{"formula": "amorphous InGaZnO4", "case": "O atom (bonded to 1 In and 3 Zn; 3.94 Å from the defect) at an O vacancy holding two H (charge 0; as two H on metals; the missing O was bonded to 1 In, 1 Ga and 1 Zn; nearest metals Ga at 1.8 Å, Zn at 2.2 Å, In at 2.3 Å, Zn at 2.8 Å and Ga at 3.6 Å)", "xc": "LAK on r2SCAN geometries", "remark": "such values missed their lab check; a learned potential made the glass; includes a lasting rearrangement of the glass", "quadrupole coupling C_Q of ¹⁷O [MHz]": 1.52}